DFT (PBE) run on WSe3 (P-421m) finished: mean atomic volume = 44 Å³/atom